DFT results

Compound, Symmetry, Case, Method, Remark, Result, experimental value
ThTcCo, "Imma, No. 74", -, DFT-r2SCAN, -, formation energy from the elements -0.11 eV per atom, -
MgGeBi2, I-42d, -, r²SCAN+rVV10, -, V/N 33.9 Å3/atom, -
CoPd₂Te₂, "Ibam, No. 72", -, DFT-r2SCAN, the magnetic order is undecided, maximum on-site magnetic moment 0.43 μB; μ_0M_s 0.00 T; Fermi-level spin polarization magnitude 0.00 %; E(lowest non-FM order) − E(FM) -1 meV per magnetic atom, -
Zr₄CoPd₄Sn₄, "P4̄3m, No. 215", "double counting: fixed, bands: pbesol, kelvin: 600", PBEsol+DMFT at 600 K with a fixed double counting, -, magnetic-ion share of the DMFT DOS at the gap edge where that share is smaller (0 if gapless or if a wide band sets the gap) 0.00 %, -
B2O3, Cc, -, r²SCAN+rVV10, -, density 1.61 g cm⁻³; energy relative to competing phases 59 meV atom⁻¹; E_coh per atom 6.75 eV per atom, "B2O3 (amorphous): density = 1812 kg/m³ (298 K); B2O3 (phase not stated): cohesive energy = 3145.7 kJ/mol, or 6.5206 eV per atom (298 K, enthalpy of atomisation at 298.15 K)"
Ag₃Al, "Pm3̄m, No. 221", non-spin-polarized, DFT-r2SCAN, -, density 8.74 g cm⁻³; E_coh per atom 3.07 eV per atom; N(EF) 0.279 per eV per atom, "Ag3Al (Mn type (cP20), P4332): density = 8.7 g/cm³"
K₄NbB₃N₆, "Im3̄m, No. 229", -, DFT-r2SCAN, -, V/N 13.7 Å3/atom, -
NbO(PO4), P4/n, -, DFT-r2SCAN, -, formation energy from the elements -2.69 eV per atom, -
ZnNbN, "P3m1, No. 156", -, DFT-r2SCAN, -, density 7.30 g cm⁻³; energy relative to competing phases 299 meV atom⁻¹; E_coh per atom 4.82 eV per atom; N(EF) 0.49 per eV per atom, -
MgGaAt₅, "C2/m, No. 12", -, r²SCAN+rVV10, -, formation energy from the elements -0.60 eV per atom, -
Mg₅Be₇As₈, "P4̄2m, No. 111", -, r²SCAN+rVV10, -, formation energy from the elements -0.39 eV per atom, -
ordered Hg₀.₂₅Zn₀.₇₅Se(110) surface, "I4̄2m, No. 121", -, r²SCAN+rVV10, -, specific surface energy 0.48 J/m2, -